DFT results

| Compound | Symmetry | Method | Remark | top zone-centre optical mode [cm⁻¹] |
|---|---|---|---|---|
| CMo₂ | #164 | HSE06 hybrid DFT | without LO-TO splitting | 631 |